Simulation summary

A C atom (in a molecule with no bond to the surface; bonded to 3 H and C) of intact adsorbed acetic acid on a-SiO2 (4.1 OH/nm²) (coverage 0.69 per nm²) was studied in r²SCAN ΔSCF on r²SCAN+rVV10 geometries (remark: its lab check passed, but had no case like this; one small patch, and a learned potential made the glass; the surface is metastable, as it has a lower form), where its core-level C 1s binding energy (from the vacuum level of the adsorbate-free surface, calibrated to one measured line) equals 291.16 eV.

A C atom (bonded to 3 H and Si; C-Si 1.89 Å) of intact adsorbed SiMe3(NEt2) on (0001) face of ruthenium with 25% of its hcp hollows filled by oxygen in a 2×2 superstructure (coverage 0.99 per nm²) was studied in PBEsol ΔSCF on r²SCAN+rVV10 geometries (remark: its lab check passed, but had no case like this), where its core-level C 1s binding energy (from the Fermi level, calibrated to one measured line) equals 283.61 eV.

Within RPBE ΔSCF on r²SCAN+rVV10 geometries, a C atom (bonded to 3 H and C; one of 2 alike) of intact adsorbed AlMe2(OiPr) on pristine Mo(110) (coverage 0.89 per nm²) (remark: its lab check passed, but had no case like this; at best metastable, as a reacted form is lower) is found to have a core-level C 1s binding energy (from the Fermi level, calibrated to one measured line) of 284.93 eV.

Within r²SCAN ΔSCF on r²SCAN+rVV10 geometries, a C atom (bonded to O and 2 C, and to Si of the surface) of intact adsorbed acetone on pristine p(2×2)-reconstructed Si(100) with buckled dimers (coverage 0.85 per nm²) is found to have a core-level C 1s binding energy (from the vacuum level of the adsorbate-free surface, calibrated to one measured line) of 290.46 eV.

Within RPBE ΔSCF on r²SCAN+rVV10 geometries, a C atom (in C9H15Pt; bonded to 3 H and Pt; C-Pt 2.04 Å; one of 2 alike) of the adsorbed product of the step Pt(MeCp)Me3 → C9H15Pt* + H* (Pt(MeCp)Me3 dissociates at a C-H bond of the ring's methyl) on pristine Ir(111) (coverage 0.98 per nm²) (remark: its lab check passed, but had no case like this; the product may have lower forms; a charge-transfer final state, so the main line may lie higher) is found to have a core-level C 1s binding energy (from the Fermi level, calibrated to one measured line) of 284.19 eV.

A C atom (bonded to 2 H, C and I) of intact adsorbed EtI on amorphous HfO2 with 6.7 OH per nm² (coverage 0.84 per nm²) was studied in HSE06 ΔSCF on r²SCAN+rVV10 geometries (remark: its lab check passed, but had no case like this; one small patch, and a learned potential made the glass), where its core-level C 1s binding energy (from the vacuum level of the adsorbate-free surface, calibrated to one measured line) equals 290.38 eV.